Simulation summary

Compound	System	Method	Remark	Result
amorphous aluminum titanium oxide (Al<sub>0.62</sub>Ti<sub>0.38</sub>O<sub>1.69</sub>)	-	r2SCAN+rVV10	a learned potential made the glass	harmonic c<sub>V</sub> at 500 K 0.920 J/(g K); harmonic c<sub>V</sub> at 600 K 0.964 J/(g K)
amorphous HZO (Hf:Zr = 56:44)	-	r2SCAN+rVV10	a learned potential made the glass	κ<sub>min</sub> (Cahill-Pohl, 300 K) 0.98 W/m·K; high-temperature limit of the Cahill-Pohl minimum thermal conductivity 1.1 W/m·K; v<sub>L</sub> 5.08 km/s; transverse sound velocity 2.72 km/s
amorphous B<sub>0.7</sub>N<sub>0.3</sub>:H (30 at.% H, ρ = 2.272 g/cm³)	-	r2SCAN+rVV10	a learned potential made the glass; this method failed its lab check; its conductivities tend to be low	Allen-Feldman thermal conductivity at 300 K 1.36 W/m·K; thermal diffusivity α at 300 K 0.573 mm²/s
amorphous Zr<sub>32.1</sub>Y<sub>4.4</sub>O<sub>48.9</sub>N<sub>14.6</sub>	-	r2SCAN+rVV10	a learned potential made the glass	volumetric mass density 5.48 g/cm³
amorphous Si<sub>32.3</sub>Zr<sub>7.6</sub>O<sub>21.1</sub>N<sub>39.1</sub>	-	r2SCAN+rVV10	a learned potential made the glass	average Born effective charge of N -2.48 e; average Born effective charge of O -2.10 e; average Born effective charge of Si 3.32 e; average Born effective charge of Zr 4.48 e
amorphous Te-As-Ge (27 at.% As and 25 at.% Ge, balance Te)	-	DFT (r2SCAN)	a learned potential made the glass	DC dielectric constant 18.560
amorphous B-C (31 at.% C, balance B, ρ = 2.101 g/cm³)	-	r2SCAN+rVV10	a learned potential made the glass; this method failed its lab check; its conductivities tend to be low	Allen-Feldman thermal conductivity at 300 K 1.48 W/m·K; thermal diffusivity α at 300 K 0.656 mm²/s
amorphous Y2O3	electrons trapped by the film itself, mean over sites	hybrid DFT (HSE06)	this method missed its lab check; a learned potential made the glass	vertical defect level above E<sub>v</sub>, charge state -1 to 0 3.52 eV; energy separation from the vertical -1 → 0 level up to the conduction band edge 1.68 eV; vertical defect level above E<sub>v</sub>, charge state -2 to -1 3.93 eV; energy separation from the vertical -2 → -1 level up to the conduction band edge 1.26 eV
amorphous Se-Sb-As (24 at.% Sb and 18 at.% As, balance Se)	-	r2SCAN+rVV10	a learned potential made the glass	high-frequency dielectric constant ε<sub>∞</sub> 9.69; relative permittivity ε<sub>r</sub> (static) 23.9
amorphous niobium barium silicon oxide (Nb<sub>0.53</sub>Ba<sub>0.27</sub>Si<sub>0.2</sub>O<sub>1.995</sub>)	-	r2SCAN+rVV10	a learned potential made the glass; this method failed its lab check; its conductivities tend to be low	Allen-Feldman thermal conductivity at 300 K 0.562 W/m·K; thermal diffusivity α at 300 K 0.288 mm²/s
amorphous In56Zn28Al16 oxide	-	r2SCAN+rVV10	a learned potential made the glass; this method failed its lab check; its conductivities tend to be low	thermal conductivity at 100 K from Allen-Feldman theory 0.436 W/m·K; thermal conductivity at 150 K from Allen-Feldman theory 0.570 W/m·K; thermal conductivity at 200 K from Allen-Feldman theory 0.662 W/m·K; thermal conductivity at 250 K from Allen-Feldman theory 0.725 W/m·K; thermal conductivity at 400 K from Allen-Feldman theory 0.819 W/m·K; thermal conductivity at 500 K from Allen-Feldman theory 0.847 W/m·K
amorphous hafnium tantalum aluminum zirconium oxide (Hf<sub>0.37</sub>Ta<sub>0.31</sub>Al<sub>0.25</sub>Zr<sub>0.07</sub>O<sub>2.03</sub>)	-	r2SCAN+rVV10	a learned potential made the glass	high-frequency dielectric constant ε<sub>∞</sub> 3.92; relative permittivity ε<sub>r</sub> (static) 15.7